First-principles data

The band of the bend of OH bonded to Si (mixed with the Si-O stretch of OH bonded to Si; motion of the slab's own bonds; the higher in wavenumber of 2 such; one mode per cell) at the reacting site before the step O-HfCl3* + O → O-HfOCl2* + Cl (earlier: HfCl4 binds at O-H and loses Cl as HCl) on (101)-oriented alpha-cristobalite SiO₂ with 4.9 Q3 Si-OH surface sites per nm² (simulation cell of 1.6 nm²) was studied in PBEsol (remark: such values missed their lab check in r2SCAN+rVV10), where its harmonic wavenumber equals 982 cm-1. The band of the antisymmetric Hf-O stretch of O bonded to two Hf (mixed with the bend of OH bonded to two Hf; one mode per cell) at the reacting site after the step O-H* + HfCl4 → O-HfCl3* + HCl on amorphous HfO2 with 6.7 OH per nm² (1.2 nm² cell) was studied in r2SCAN+rVV10 (remark: such values missed their lab check in r2SCAN+rVV10; one small patch, and a learned potential made the glass; the product may have lower forms), where its harmonic wavenumber equals 795 cm-1. The band of the torsion of CH3 bonded to three Rh (one mode per cell) at the reacting site after the step InMe3 → InMe2* + Me* on bare rhodium (111) substrate (simulation cell of 1.0 nm²) was studied in r2SCAN+rVV10 (remark: such values missed their lab check in r2SCAN+rVV10; the product may have lower forms), where its harmonic wavenumber equals 438 cm-1 and its harmonic wavenumber with D in place of H equals 311 cm-1. Within rev-vdW-DF2, the band of the rock of CH3 bonded to N (the highest in wavenumber of 4 such; one mode per cell) at the reacting site after the step SiMe3(NMe2) → SiMe3* + NMe2* on bare Cu(100) (1.0 nm² cell) (remark: such values missed their lab check in r2SCAN+rVV10; the product may have lower forms) is found to have a harmonic wavenumber of 1171 cm-1. Within PBEsol, the band of the antisymmetric C-H stretch of CH3 bonded to Pt (6 modes per cell) at the reacting site after the step Pt(MeCp)Me3 → C9H15Pt* + H* (Pt(MeCp)Me3 dissociates at a C-H bond of the ring's methyl) on Ir(111) + 1/4 ML O (fcc hollows, 2×2) (simulation cell of 1.0 nm²) (remark: such values missed their lab check in r2SCAN+rVV10; the product may have lower forms) is found to have a harmonic wavenumber (intensity-weighted mean) of 3046 cm-1. Within r2SCAN, Be on Ga's site next to a vacancy of N in wurtzite GaN (P63mc) (charge +2, Cs symmetry, local vibrational mode: the highest of 5) is found to have a harmonic wavenumber of 808 cm-1. Within r2SCAN+rVV10, the band of the antisymmetric stretch of H bonded to Si and Sn (one mode per cell) at the reacting site after the step SnH4(g) → SnH3* + H* (at neighbouring atoms of two dimers in one row (bare Si and bare Ge)) on clean Si(001)-2×1 (2.4 nm² cell) (remark: the product may have lower forms) is found to have a harmonic wavenumber of 1394 cm-1 and a harmonic wavenumber with D in place of H of 986 cm-1. The band of the Ru-C stretch of CH bonded to two C and Ru (mixed with the skeletal bend at CH bonded to two C and Ru; the lower in wavenumber of 2 such; one mode per cell) at the reacting site after the step Ru(chd)(CO)3 → Ru(chd)(CO)2* + CO (chd = 1,3-cyclohexadiene) on hydroxylated α-Al2O3(0001), with 15.3 bridging OH per nm² (1.4 nm² cell) was studied in PBEsol (remark: such values missed their lab check in r2SCAN+rVV10; the product may have lower forms), where its harmonic wavenumber equals 388 cm-1. The band of the bend of NH bonded to three Al (the 3rd highest in wavenumber of 3 such; 2 modes per cell) at the reacting site after the step O-H* + MoO2Cl2 → O-MoO2Cl* + HCl on AlN(101̄0) with 1 ML OH atop surface Al and 1 ML H atop surface N (one per site) (simulation cell of 0.9 nm²) was studied in PBEsol (remark: the product may have lower forms), where its harmonic wavenumber (intensity-weighted mean) equals 858 cm-1. The band of the symmetric stretch of H bonded to Mo and Si (mixed with the antisymmetric stretch of H bonded to Mo and Si; 2 modes per cell) at the reacting site before the step SiH2Cl* → SiH2* + Cl* (earlier: SiH2Cl2 dissociates at its bond to Cl) on bare molybdenum (110) substrate (simulation cell of 1.1 nm²) was studied in PBEsol (remark: such values missed their lab check in r2SCAN+rVV10), where its harmonic wavenumber (intensity-weighted mean) equals 1538 cm-1. Within RPBE at r2SCAN's lattice, As on Ge's site next to interstitial H in rutile GeO2 (P42/mnm) (charge 0, C1 symmetry, local vibrational mode: the 2nd highest of 2, a bend or wag of H across its bond to O) is found to have a harmonic wavenumber of 1282 cm-1. The band of the rock of SiH2 bonded to N and O (one mode per cell) at the reacting site before the step O-H* + O-SiH2(NEt2)* → (O)2SiH2* + HNEt2 (earlier: SiH2(NEt2)2 binds at O-H and loses NEt2 as HNEt2) on amorphous InGaZnO4 with 6.9 OH per nm² (1.2 nm² cell) was studied in PBEsol (remark: such values missed their lab check in r2SCAN+rVV10; one small patch, and a learned potential made the glass), where its harmonic wavenumber equals 671 cm-1. The band of the O-H stretch of weakly hydrogen-bonded OH bonded to Ge and Hf (one mode per cell) at the reacting site after the step O-H* + HfCl4 → O-HfCl3* + HCl on Ge(100)-(2×1), with one OH and one H on each dimer, and every OH on the same side of the row (1.3 nm² cell) was studied in PBEsol (remark: the product may have lower forms), where its harmonic wavenumber equals 3463 cm-1. The band of the umbrella of CH3 bonded to two Si (mixed with the rock of CH3 bonded to two Si; one mode per cell) at the reacting site after the step SiMe3(NMe2) → SiMe3* + NMe2* on clean β-Si₃N₄(0001) slab (simulation cell of 1.5 nm²) was studied in r2SCAN+rVV10 (remark: such values missed their lab check in r2SCAN+rVV10; the product may have lower forms), where its harmonic wavenumber equals 982 cm-1 and its harmonic wavenumber with D in place of H equals 786 cm-1. Within PBEsol at r2SCAN's lattice, Be on Ga's site next to a vacancy of Ga in zinc-blende GaAs (F-43m) (charge -1, Cs symmetry, local vibrational mode: the 2nd highest of 3) (remark: the ground state's spin is unsure) is found to have a harmonic wavenumber (64-site cell, one k-point) of 387 cm-1. Within r2SCAN, a pair made of magnesium replacing indium and an interstitial hydrogen atom (Mg_In–Hᵢ) in zinc-blende InP (charge 0, C3v symmetry, local vibrational mode: the 8th highest of 8, 2-fold degenerate, in a phonon gap) (remark: its lab check passed, but had no case like this; the cell may be too small) is found to have a harmonic wavenumber of 195 cm-1, a harmonic wavenumber (D in place of the defect's H) of 192 cm-1 and a harmonic wavenumber (²⁶Mg in place of ²⁴Mg at the defect's Mg) of 194 cm-1. Within RPBE at r2SCAN's lattice, Ge on Y's site next to Si on Y's site in cubic Y2O3 (Ia-3) (charge -2, C1 symmetry, local vibrational mode: the highest of 3, mainly a stretch of O-Si) (remark: its lab check passed, but had no case like this) is found to have a harmonic wavenumber of 826 cm-1. The band of the Mo-O stretch of O bonded to Al and Mo (one mode per cell) at the reacting site after the step MoO2Cl2 → MoOCl2* + O* on bare aluminum (111) substrate (simulation cell of 1.1 nm²) was studied in rev-vdW-DF2 (remark: such values missed their lab check in r2SCAN+rVV10; the product may have lower forms), where its harmonic wavenumber equals 682 cm-1. A pair made of carbon replacing sulfur and carbon replacing sulfur (CS–CS) in 2H-MoS₂ (P6₃/mmc) (2H polytype, at the measured lattice, charge 0, D3h symmetry, local vibrational mode: the highest of 5, shared by the defect's C and C) was studied in RPBE, where its harmonic wavenumber equals 690 cm-1. Within r2SCAN, a pair made of yttrium replacing lanthanum and an oxygen interstitial (Y_La–Oᵢ) in hexagonal La₂O₃ (P3̄m1) (charge +2, at a 4-fold site of O, C1 symmetry, local vibrational mode: the 2nd highest of 2) (remark: its lab check passed, but had no case like this; the structure may be metastable in r2SCAN) is found to have a harmonic wavenumber of 912 cm-1 and a harmonic wavenumber (¹⁸O in place of ¹⁶O at both of the defect's O) of 886 cm-1. Within r2SCAN+rVV10, the band of the symmetric C-H stretch of CH3 bonded to C (one mode per cell) at the reacting site before the step Et* → CH2=CH2* + H* (earlier: Et is adsorbed alone) on bare ruthenium (0001) substrate (simulation cell of 1.0 nm²) (remark: such values missed their lab check in r2SCAN+rVV10) is found to have a harmonic wavenumber of 2993 cm-1, an anharmonic wavenumber (Morse estimate) of 2863 cm-1 and a harmonic wavenumber with D in place of H of 2150 cm-1. A pair made of oxygen replacing carbon and oxygen replacing carbon (OC–OC) in 4H-SiC (4H polytype, charge -1, C1 symmetry, local vibrational mode: the only one found about its light atoms, in a phonon gap) was studied in PBEsol at r2SCAN's lattice (remark: its lab check passed, but had no case like this), where its harmonic wavenumber equals 678 cm-1. A vacancy of O next to interstitial H in cubic Sc2O3 (Ia-3) (charge -1, C1 symmetry, local vibrational mode: the highest of 3) was studied in PBEsol at r2SCAN's lattice, where its harmonic wavenumber (80-site cell, one k-point) equals 1442 cm-1. A pair made of aluminum replacing zinc and tin replacing zinc (AlZn–SnZn) in wurtzite ZnO (P6₃mc) (charge +1, Cs symmetry, local vibrational mode: the 3rd highest of 7) was studied in PBEsol at r2SCAN's lattice (remark: its lab check passed, but had no case like this; the structure may be metastable in r2SCAN), where its harmonic wavenumber equals 674 cm-1.